DFT results

[PBEsol ΔSCF on r2SCAN+rVV10 geometries] O-precovered Ru(0001) (0.25 ML, hcp sites, 2×2), surface Ru atom (bonded to O and 9 Ru, and to O of the adsorbate; 1.1 Å below the adsorbate-free surface's top heavy atom; one of 4 alike) beside reacted O3 (split into O (on Ru) and O2 (on Ru)), adsorbed at a surface density of 0.99 × 10¹⁴ per cm² (remark: other products may be lower): Ru 3d5/2 core-level binding energy (CLBE, Fermi-level reference, aligned to one measured peak) = 280.27 eV, Ru 3d5/2 BE shift from the substrate signal = 0.28 eV